Q: What does r2SCAN give for the (101) surface of CuAl2-type CrSb2 (I4/mcm) (8.6 Å film)?
A: The DOS within ~0.2 eV of EF is 0.569 states/eV per atom, the spin polarisation of the electronic states near the Fermi level is 14.26 % and the largest local magnetic moment (spin contribution) is 3.437 μ_B.

Q: What does LDA (VWN) give for a (001) film of NiFe (about 8 Å thick ({311} on the underlying cubic axes), with Mn for the outermost Fe)?
A: The DOS within ~0.2 eV of EF is 1.055 states/eV per atom, the spin polarisation of the electronic states near the Fermi level is -24.96 % and the largest local magnetic moment (spin contribution) is 3.382 μ_B.